Computed values

cubic ordered CsBr$_{0.5}$Cl$_{0.5}$ (Fm$\bar{3}$m, cubic); DFT (PBEsol); mass density 4.410 g/cm^3; average nearest-neighbor distance ⟨d$_{NN}$⟩ 3.599 angstrom; lattice parameter along the a axis 8.311 angstrom; avg. distance from Br to its 8 NNs 3.599 angstrom; avg. distance from Cl to its 8 NNs 3.599 angstrom
monoclinic ordered In$_{0.6}$Al$_{0.4}$As$_{0.2}$P$_{0.8}$ (Cm, monoclinic); DFT (PBE); mass density 4.034 g/cm^3; average nearest-neighbor distance ⟨d$_{NN}$⟩ 2.462 angstrom; lattice parameter along the a axis 21.36 angstrom; lattice constant b 4.113 angstrom; unit cell dimension c 5.813 angstrom; conventional unit cell angle β 105.7 °
monoclinic Zn$_{3}$Tl$_{3}$Al$_{2}$GaO$_{12}$ (Cm, monoclinic); DFT (PBE); mass density 7.178 g/cm^3; average nearest-neighbor distance ⟨d$_{NN}$⟩ 1.988 angstrom; lattice parameter along the a axis 5.861 angstrom; lattice constant b 10.15 angstrom; unit cell dimension c 8.964 angstrom; conventional unit cell angle β 102.6 °
triclinic HfMn$_{3}$Fe$_{3}$Si$_{5}$Ge (P1, triclinic); DFT (PBEsol) (remark: not the ground state); mass density 7.504 g/cm^3; average nearest-neighbor distance ⟨d$_{NN}$⟩ 2.411 angstrom; lattice parameter along the a axis 4.851 angstrom; lattice constant b 4.872 angstrom; unit cell dimension c 7.784 angstrom; avg. distance from Ge to its 6 NNs 2.428 angstrom
trigonal intermetallic AgAu$_{3}$ (P$\bar{3}$m1, trigonal); DFT-LDA; mass density 17.66 g/cm^3; average nearest-neighbor distance ⟨d$_{NN}$⟩ 2.840 angstrom; lattice parameter along the a axis 2.840 angstrom; unit cell dimension c 9.405 angstrom; avg. distance from Au to its 12 NNs 2.858 angstrom; avg. distance from Ag to its 12 NNs 2.840 angstrom
orthorhombic Cs$_{2}$PdHgI$_{5}$Cl (Fmm2, orthorhombic); DFT (PBE); mass density 4.807 g/cm^3; average nearest-neighbor distance ⟨d$_{NN}$⟩ 2.900 angstrom; lattice parameter along the a axis 11.96 angstrom; lattice constant b 12.23 angstrom; unit cell dimension c 11.73 angstrom; average Cl nearest-neighbor distance 2.381 angstrom
monoclinic ordered Ga$_{0.8}$Al$_{0.2}$As$_{0.4}$P$_{0.4}$Sb$_{0.2}$ (Cm, monoclinic); DFT (PBEsol); mass density 4.679 g/cm^3; average nearest-neighbor distance ⟨d$_{NN}$⟩ 2.410 angstrom; lattice parameter along the a axis 20.79 angstrom; lattice constant b 4.008 angstrom; unit cell dimension c 5.660 angstrom; conventional unit cell angle β 105.7 °
SnSi2Ge3N8 (Pm); DFT (r2SCAN); mass density 4.853 g/cm^3; average nearest-neighbor distance ⟨d$_{NN}$⟩ 1.787 angstrom; lattice parameter along the a axis 7.971 angstrom; lattice constant b 3.074 angstrom; unit cell dimension c 8.063 angstrom; conventional unit cell angle β 119.0 °
Sn5SiGe6 (P31m); DFT (PBEsol); mass density 5.392 g/cm^3; average nearest-neighbor distance ⟨d$_{NN}$⟩ 2.539 angstrom; lattice parameter along the a axis 7.339 angstrom; unit cell dimension c 6.980 angstrom; avg. distance from Si to its 4 NNs 2.418 angstrom; avg. distance from Sn to its 4 NNs 2.643 angstrom
InAl2GaO6 (R3); DFT (PBE); mass density 5.549 g/cm^3; average nearest-neighbor distance ⟨d$_{NN}$⟩ 1.926 angstrom; lattice parameter along the a axis 5.069 angstrom; unit cell dimension c 13.49 angstrom; avg. distance from Ga to its 6 NNs 2.038 angstrom; avg. distance from Al to its 6 NNs 1.955 angstrom
monoclinic ordered SnZr$_{0.5}$Ti$_{0.5}$S$_{4}$ (P2/m, monoclinic); PBE+D3(BJ); mass density 4.115 g/cm^3; average nearest-neighbor distance ⟨d$_{NN}$⟩ 2.512 angstrom; lattice parameter along the a axis 6.316 angstrom; lattice constant b 3.583 angstrom; unit cell dimension c 11.29 angstrom; conventional unit cell angle β 91.59 °
monoclinic SnGeCSi$_{5}$ (Cm, monoclinic); DFT (r2SCAN); mass density 3.736 g/cm^3; average nearest-neighbor distance ⟨d$_{NN}$⟩ 2.175 angstrom; lattice parameter along the a axis 12.58 angstrom; lattice constant b 3.755 angstrom; unit cell dimension c 6.565 angstrom; conventional unit cell angle β 99.78 °
Hf4Zr3TiS16 (P-3m1); PBE+D3(BJ); mass density 5.026 g/cm^3; average nearest-neighbor distance ⟨d$_{NN}$⟩ 2.514 angstrom; lattice parameter along the a axis 7.190 angstrom; unit cell dimension c 11.43 angstrom; avg. distance from Zr to its 6 NNs 2.551 angstrom; avg. distance from Ti to its 6 NNs 2.453 angstrom
hexagonal ordered RbMgBr$_{1.5}$I$_{1.5}$ (P$\bar{6}$m2, hexagonal); DFT (PBEsol); mass density 3.908 g/cm^3; average nearest-neighbor distance ⟨d$_{NN}$⟩ 2.981 angstrom; lattice parameter along the a axis 7.842 angstrom; unit cell dimension c 6.701 angstrom; avg. distance from Rb to its 12 NNs 3.998 angstrom
trigonal Nb$_{6}$CN$_{2}$ (P$\bar{3}$1m, trigonal); DFT (r2SCAN); mass density 8.079 g/cm^3; average nearest-neighbor distance ⟨d$_{NN}$⟩ 2.169 angstrom; lattice parameter along the a axis 5.341 angstrom; unit cell dimension c 4.972 angstrom; avg. distance from Nb to its 3 NNs 2.172 angstrom
trigonal calcium magnesium nickel hydride Ca$_{2}$MgNi$_{3}$H$_{9}$ (P$\bar{3}$m1, trigonal); DFT (PBEsol); mass density 3.993 g/cm^3; average nearest-neighbor distance ⟨d$_{NN}$⟩ 1.843 angstrom; lattice parameter along the a axis 4.830 angstrom; unit cell dimension c 5.962 angstrom; avg. distance from Ca to its 12 NNs 2.420 angstrom; avg. distance from Mg to its 12 NNs 2.425 angstrom
monoclinic ZrSi$_{2}$N$_{4}$ (P2$_{1}$/m, monoclinic); DFT (PBEsol); mass density 3.899 g/cm^3; average nearest-neighbor distance ⟨d$_{NN}$⟩ 1.783 angstrom; lattice parameter along the a axis 7.913 angstrom; lattice constant b 3.052 angstrom; unit cell dimension c 7.929 angstrom; conventional unit cell angle β 115.2 °
monoclinic ZnGeO$_{3}$ (C2/m, monoclinic); DFT (PBEsol); mass density 5.534 g/cm^3; average nearest-neighbor distance ⟨d$_{NN}$⟩ 1.821 angstrom; lattice constant b 3.040 angstrom; unit cell dimension c 5.809 angstrom; conventional unit cell angle β 101.6 °; avg. distance from Zn to its 6 NNs 2.098 angstrom
monoclinic Bi$_{3}$Sb$_{3}$Se$_{2}$STe$_{6}$ (Cm, monoclinic); PBE+D3(BJ); mass density 7.128 g/cm^3; average nearest-neighbor distance ⟨d$_{NN}$⟩ 2.992 angstrom; lattice parameter along the a axis 7.322 angstrom; lattice constant b 12.69 angstrom; unit cell dimension c 10.07 angstrom; conventional unit cell angle β 104.0 °
cubic ordered CsI$_{0.75}$Br$_{0.25}$ (Pm$\bar{3}$m, cubic); DFT (PBEsol); mass density 3.824 g/cm^3; average nearest-neighbor distance ⟨d$_{NN}$⟩ 3.776 angstrom; lattice parameter along the a axis 7.553 angstrom; avg. distance from I to its 6 NNs 3.776 angstrom; avg. distance from Br to its 6 NNs 3.776 angstrom
orthorhombic ordered BaSn$_{0.5}$Ge$_{2.5}$ (Amm2, orthorhombic); DFT-LDA; mass density 6.253 g/cm^3; average nearest-neighbor distance ⟨d$_{NN}$⟩ 2.782 angstrom; lattice parameter along the a axis 5.115 angstrom; lattice constant b 6.802 angstrom; unit cell dimension c 11.55 angstrom; avg. distance from Sn to its 10 NNs 3.125 angstrom
rhombohedral ordered Al$_{0.5}$Ga$_{1.5}$O$_{3}$ (R3, rhombohedral); DFT (PBE); mass density 5.656 g/cm^3; average nearest-neighbor distance ⟨d$_{NN}$⟩ 1.927 angstrom; lattice parameter along the a axis 5.001 angstrom; unit cell dimension c 13.51 angstrom; avg. distance from Ga to its 6 NNs 2.030 angstrom
SiGe2N4 (P21/m); DFT (PBE); mass density 4.537 g/cm^3; average nearest-neighbor distance ⟨d$_{NN}$⟩ 1.789 angstrom; lattice parameter along the a axis 7.944 angstrom; lattice constant b 3.047 angstrom; unit cell dimension c 7.976 angstrom; conventional unit cell angle β 119.6 °
chalcopyrite CuGaSe2 (I-42d); DFT (PBEsol); mass density 5.630 g/cm^3; average nearest-neighbor distance ⟨d$_{NN}$⟩ 2.394 angstrom; lattice parameter along the a axis 5.570 angstrom; unit cell dimension c 11.07 angstrom; avg. distance from Cu to its 4 NNs 2.381 angstrom [expt.: density 5.57 g/cm³ (chalcopyrite, X-ray density, X-ray diffraction), a = 5.614, c = 11.03 Å (chalcopyrite, 298 K)]